In the lab, CdSnP2 (I-42d) shows an electron mass of 0.036 m_e (chalcopyrite, 300 K). LDA predicts that cadmium tin diphosphide chalcopyrite has an electron effective mass of 0.03 m_e.
LAK gives ZrSnPtS6 (P3m1, #156) an electron effective mass of 0.66 m_e.
r²SCAN gives Cs4Rb4ZnHgBi4 (C2/m, #12) (under an applied pressure of 1 GPa) an electron effective mass of 0.26 m_e.
GLLB-SC gives CaZn2O3 (P3m1) (at 12 GPa) an electron effective mass of 0.34 m_e.